Calculated properties

crystal, symmetry, functional, remark, ΔE_mix vs. Cm GaAlO3 and Cm GaScO3 [meV/atom]
triclinic Ga4Sc3AlO12, P1, HSE06 hybrid DFT, doubtful: it includes the strain energy of another functional's geometry, -24.53